Computed values

When Rb₂NbBr₂I₄ in C2/m, #12 (+1% uniaxial deformation along [100]) is calculated with PBEsol+DMFT, the maximum long-time d-shell magnetic moment in the paramagnetic phase is 0.984 μB and the maximum instantaneous local moment of a d shell is 1.725 μB.
When Hg₂SiTe₄ in I-42m, #121 is calculated with DFT (r2SCAN), the average electron effective mass is 0.12 m_0.
When La2Co2SiGeP2 in P21/m (spins ferromagnetic) is calculated with HISS, the magnetic moment is 0.34 μB/atom.
We ran rSCAN on Hf₃WCo₂Ge₃ in Amm2, #38 (remark: doubtful: it includes the strain energy of another functional's geometry) and found that its enthalpy of formation is -0.55 eV per atom.
When MoW6Al in P4/mmm is calculated with hybrid DFT (HSE06) (remark: doubtful: it includes the strain energy of another functional's geometry), the enthalpy of formation is 0.07 eV per atom.
When Co3PdTe8 in C2/m is calculated with OFR2 (remark: doubtful: it includes the strain energy of another functional's geometry), the enthalpy of formation is -0.27 eV per atom.
When NaZn₂AlSe₄ in Aem2, #39 is calculated with r2SCANh, the theoretical E_gap is 2.29 eV.
When AlInS₂ in R3m, #160 is calculated with PET-OMAD-S (machine-learned potential), the stiffness matrix element C44 is 24.61 GPa, the Voigt-Reuss-Hill Poisson ratio ν_VRH is 0.275, the speed of sound (longitudinal, polycrystalline) is 4.884 km/s, the polycrystalline transverse sound velocity is 2.722 km/s and the elastic Debye temperature θ_D is 334.8 K.
When Sc₃In₃SnSe₈ in R-3m, #166 (at 2 gigapascals) is calculated with PET-MAD-S 1.6 (machine-learned potential), the volume per atom is 25.7 Å^3/atom.
When RhAgP2O8 in C2/m (+3% biaxial strain in the (001) plane) is calculated with MACE-MPA-0 (machine-learned potential), the volume per atom is 13.5 Å^3/atom.
We ran DFT (r2SCAN) on MnGe₃SSe₃ in Cm, #8 (remark: not the ground state) and found that its hole effective mass m_h* harmonically averaged over directions is 0.230 m_0 and its max. atomic spin moment m_s is 4.435 μB.
When AgBi₃O₆ in P2/m, #10 (at the lattice parameters of CuBi₃O₆) is calculated with hybrid DFT (HSE06), the theoretical direct band gap is 1.622 eV.